Simulation summary

According to HISS, trigonal Fe5Pd (P-3m1) has a maximum local spin moment of 3.303 Bohr magnetons.
According to rev-vdW-DF2, monoclinic Hf2TiSe3Te3 (Cm) has a cell volume per atom of 27 Å³ per atom.
According to SCAN, orthorhombic MgBeSnPbP4 (Aem2) has an electron effective mass of 0.22 m_e.
According to HSE06, rhombohedral MgPd4O8 (R-3m) has a cell volume per atom of 12 Å³ per atom.
At the PBEsol level, cubic MgMnCuPt (F-43m) (remark: not the ground state) shows a magnetization M of 1.0 Bohr magnetons per atom.
At the PET-OMat-S (machine-learned potential) level, tetragonal Co3Pd2Si5 (P4/mmm) shows a minimum optical phonon frequency ω_min at the Γ point (imaginary modes negative) of 34.18 cm^-1.
According to MACE-MPA-0 (machine-learned potential), tetragonal Hf3V2C3N2 (I4/mmm) has a cell volume per atom of 11 Å³ per atom.
According to PET-MAD-S 1.6 (machine-learned potential), hexagonal Cs2AgAuS2 (P-6m2) has a C44 of 15.21 GPa, a Poisson's ratio from the Hill-averaged bulk and shear moduli of 0.335, a longitudinal wave velocity of the polycrystalline aggregate of 2.940 km/s, a polycrystalline transverse sound velocity of 1.464 km/s and a Debye temperature from elastic wave velocities of 158.8 K.
According to r²SCAN, CaAuGa6 (P4/mmm) (at 20 GPa) has a cell parameter a of 3.937 Å, a length of lattice vector c of 8.294 Å, a crystallographic density D_x of 8.467 g cm⁻³, an average distance from each atom to its closest neighbor of 2.482 Å, a shortest center-to-vertex distance in the Ca coordination polyhedron of 3.011 Å and a maximum distance from Ca to its first-shell neighbors of 3.245 Å.
According to PBEsol, trigonal IrGe4 (P3_121) (+1% axial strain in the [11-20] direction) has a density of states within about 0.4 eV of the Fermi energy of 0.248 states/eV per atom, an energy relative to the unstrained structure of 0.712 meV atom⁻¹ and a uniaxial stress σ (positive in tension) of 1.336 GPa.
At the TPSS level, orthorhombic PbSnSe2 (Amm2) (remark: doubtful: it includes the strain energy of another functional's geometry) shows a formation energy from the elements of -0.5 eV per atom.
At the r²SCAN level, monoclinic AgCdGaTe2Se (Cc) shows a calculated band gap of 0.5 eV.